crystal & space group & method & remark & electron effective mass m* [m0] \\
\hline
CsRbCdBe2O4 & Cm & DFT (r2SCAN) & - & 0.41 \\
BaK2HfSe3S & P1 & AM05 & - & 0.98 \\
ZnCd3Te3S & Cm & DFT-PBEsol & - & 0.07 \\
SnSeS$_4$ & P2/m & BEEF-vdW & doubtful & 0.49 \\
Mg$_5$STe$_4$ & R3m & DFT (r2SCAN) & - & 0.28 \\
Ba$_3$La$_4$O$_9$ & R32 & DFT (LDA) & - & 0.54 \\
MgCdZn$_2$Te$_2$S$_2$ & P2 & LMBJ & - & 0.25 \\
CsRbCaBr4 & I4mm & HLE17 & doubtful & 1.04 \\
YBiO4 & C2/c & mBEEF & - & 0.38 \\
Na$_4$ZnP$_2$ & R$\bar{3}$m & SCAN & - & 0.23 \\
Ca$_5$As$_5$P$_3$ & Cm & DFT (r2SCAN) & - & 0.46 \\
HfSi$_2$C$_3$ & Imm2 & DFT-PBEsol & - & 0.31 \\
Tl$_3$VSeS$_3$ & R3m & DFT (r2SCAN) & doubtful & 1.31 \\
NaAuSrSe$_2$ & P2/c & DFT (r2SCAN) & - & 0.43 \\
Sr$_5$BaO$_6$ & C2/m & DFT-PBEsol & doubtful & 0.50 \\
CdBeSe$_2$ & Cm & mBEEF & - & 0.19 \\
Ca$_6$Se$_3$Te$_2$S & C2/m & DFT (r2SCAN) & doubtful & 0.40 \\
CrAlSe$_3$ & Cmc2$_1$ & DFT (r2SCAN) & - & 0.78 \\
MgZn$_5$S$_3$Se$_3$ & P3m1 & mBJ & - & 0.25 \\
Rb4AuBr3 & Cmmm & r2SCAN+D4 & - & 0.85 \\
MgGe$_2$O$_5$ & Cmcm & hybrid DFT (HSE06) & - & 0.33 \\
Sn$_2$PbGeSe$_2$Te$_2$ & Pm & DFT (r2SCAN) & doubtful & 0.28 \\
K$_2$NaLiSSe & Pmm2 & vdW-DF-C09 & - & 0.28 \\
Sr$_4$O$_2$SBr$_2$ & C2/m & DFT-PBEsol & - & 0.35 \\
Sr$_2$AgAs & Fm$\bar{3}$m & hybrid DFT (HSE06) & doubtful: the gap is so narrow that the bands may be inverted & 0.14 \\
Cd$_2$HgBeS$_4$ & Pmm2 & DFT-PBEsol & - & 0.14 \\
LaMoN3 & Pmc21 & DFT (r2SCAN) & - & 0.60 \\
In$_4$Si$_3$GeO$_{14}$ & P1 & r2SCAN+D3(BJ) & - & 0.35 \\
PbSi$_4$C$_5$ & I$\bar{4}$ & DFT-PBEsol & - & 0.34 \\
Sr$_3$Ca$_3$GeS$_8$ & R$\bar{3}$m & DFT-PBEsol & - & 0.33 \\
MgCd$_2$BeTe$_4$ & Pm & DFT (LDA) & - & 0.10 \\
K$_2$CdSnO$_4$ & I$\bar{4}$ & DFT (r2SCAN) & - & 0.39 \\